Simulation summary

1. rhombohedral lead hafnium oxide (Pb4HfO6) [R-3c]: PBE0@PBE calculated band gap 3.11 eV
2. orthorhombic GeSi2O6 [C222], (001) biaxial strain, ε = -1.6%: HSE06@PBE calculated band gap 6.59 eV